Computed values

At the DFT (LDA) level, monoclinic (P21/c) ZrO2 with Gd on 6.25% of the cation sites and Nb on 6.25% of the cation sites (stress-free, one quasi-random Zr28Gd2Nb2O64 cell) (remark: not checked against measurements) shows a shortest lattice parameter of the pseudocubic cell of 5.093 Å, an intermediate pseudocubic lattice parameter of 5.196 Å and a max(apc, bpc, cpc) of 5.242 Å.
At the LC-ωPBE-D3(BJ)/SMD//B3LYP-D4 level, the aqueous cleavage of the Si-H bond of Si(OSiH3)3-H (a cluster model of silicon's native oxide) by OH⁻ (3 further explicit waters, etchant at 1 mol/L, associative path) (remark: this method missed its lab check; the change with temperature is unreliable) shows a log10 of the reaction rate per bond in 1/s from the Eyring equation at 80 °C with 1 M etchant of 3.6.
According to DFT (r2SCAN), an O atom (bonded to 4 In; 3.32 Å from the defect) at interstitial H (charge -1; as a hydroxyl; nearest metals In at 2.7 Å, In at 2.7 Å, In at 3.0 Å, In at 3.3 Å and In at 3.5 Å) in amorphous In-Ga-Zn-O (In:Ga:Zn = 3:1:1) (remark: not checked against measurements; a learned potential made the glass; it may ionize in a larger cell; metals trap two of the electrons, and in HSE06 such forms are almost never as stable as charge +1; without the cell's charged background, about 0.2 eV higher per unit of positive charge; with the core hole its sign may differ) has an initial-state O 1s core-level binding energy shift relative to the O average in the defect-free film of -0.14 eV and a ΔEB(O 1s, initial state) with respect to the same site in the defect-free cell of -0.12 eV.
According to PBEsol on HSE06 geometries, a vacancy of Al next to a vacancy of N in wurtzite AlN (space group P63mc) (charge +1, spin 1/2, about C1 symmetry) has a sum of Al atomic spin populations of 0.03 electrons and a sum of N atomic spin populations of 0.97 electrons.
At the ωB97M-V//ωB97X-D3(BJ) level, the gas-phase dissociation Zn(OH)(hfac)⁺ → Zn(OH)⁺ + hfac (hfac: hexafluoroacetylacetonato) (remark: not checked against measurements) shows a reaction energy for dissociation at 0 K of 3.07 eV.
According to scalar-relativistic MP2, an isolated pair of neutral P and Rh atoms (lowest electronic state found, classical scattering by the repulsive part of the potential, by centre-of-mass energy) (remark: not checked against measurements; far from CCSD(T), as second order isn't enough) has a momentum-transfer cross section at 100 eV of 3.58 Å², a momentum-transfer cross section at 300 eV of 2.29 Å², a momentum-transfer cross section at 1000 eV of 1.18 Å² and a momentum-transfer cross section at 3000 eV of 0.568 Å².
According to RPBE//rev-vdW-DF2, H abstraction from adsorbed 1,3-CHD by the Mo(111) surface to form cyclo[CH₂CHCHCHCHCH]* and H* (chd: 1,3-cyclohexadiene) (remark: not checked against measurements) has a surface reaction energy ΔE, each adsorbate in its own cell of -0.17 eV.
At the ωB97M-V//ωB97X-D3(BJ) level, gaseous SiMe(OMe) (name: methoxo(methyl)silicon) shows a root-mean-square orbital radius r_rms of the electron removed by vertical ionization of 1.7 Å.
At the DFT (r2SCAN) level, 1L-SnTe in the SnS-type phase (at +4% strain along the zigzag axis with the other axis held, relaxed from a polar start) (remark: not checked against measurements) shows a valence-band maximum (VBM) vs. vacuum above the slab of -4.667 eV and an E_CBM w.r.t. the vacuum above the top surface of -3.514 eV.
At the LAK on r²SCAN geometries level, a Zn atom (bonded to 4 O; 2.98 Å from the defect) at interstitial H (charge +1; as a hydroxyl; nearest metals Ga at 2.4 Å, Zn at 2.5 Å, Zn at 2.7 Å, Zn at 2.8 Å and Ga at 3.0 Å) in InGaZnO₄ in the amorphous phase (remark: such values missed their lab check; a learned potential made the glass) shows a ⁶⁷Zn C_Q of -14.6 MHz.
According to optB88-vdW//rev-vdW-DF2, Ru(CH₃CH(CH₂)CH₃)Cl(CO)₃ adsorbed on the Al-terminated RuAl(100) surface (remark: the same calculation in rev-vdW-DF2 missed its lab check) has an E_form (ref. Ru(s), CH₄(g), H₂O(g), HCl(g), H₂(g)) of 4.82 eV.
At the HSE06-D3(BJ)//r²SCAN+rVV10 level, the etch reaction ZnCl2(s) + CH4(g) → ZnCl(CH3)(g) + HCl(g) of ZnCl₂ bulk (space group Pna21) (remark: only r2SCAN+rVV10 has a lab check's verdict) shows an overall reaction energy per atom removed of 2.98 eV.
At the HSE06 on r²SCAN+rVV10 geometries level, the noncentrosymmetric orthorhombic Pca2₁ polymorph of ZrO₂ ((011) film at -2% biaxial strain) (remark: not checked against measurements) shows a computed electronic band gap of 5.58 eV.
According to harmonic transition-state theory on rev-vdW-DF2, the reaction HBr* + O* → OH* + Br* on Si-terminated hexagonal MoSi2(10-11) (remark: this method missed its lab check on barriers) has a log10 of the forward rate coefficient in s⁻¹ per surface site at 200 °C, for unit coverages of the reactants of 10.9, a log10 of the forward rate coefficient in s⁻¹ per surface site at 300 °C, for unit coverages of the reactants of 11.1 and a log10 of the forward rate coefficient in s⁻¹ per surface site at 400 °C, for unit coverages of the reactants of 11.2.
According to r²SCAN+rVV10, polar orthorhombic (Pca21) Hf0.5Zr0.5O2 with Si on 6.25% of the cation sites ((001) film at -2% biaxial strain, one quasi-random Hf15Zr15Si2O64 cell) has an effective coordination number around O of 3.1 and a d_mean(O), bond length of 2.070 Å.
According to PBEsol + non-self-consistent spin-orbit coupling on rescaled r²SCAN geometries, a free-standing 0.67 nm thick (110) film of W (space group Im-3m) (3 atomic layers, with 7 Cl atoms/nm² adsorbed in an ordered layer on the top face, 300 K, current along [1-1-1]) (remark: not checked against measurements; the adsorbed atoms are so close that they probably repel and overlap) has a width-normalised ballistic conductance for a chemical potential shift of -0.2 eV of 8.35 G₀/nm, a width-normalised ballistic conductance for a chemical potential shift of -0.1 eV of 8.11 G₀/nm, a width-normalised ballistic conductance for a chemical potential shift of +0.1 eV of 8.18 G₀/nm and a width-normalised ballistic conductance for a chemical potential shift of +0.2 eV of 8.38 G₀/nm.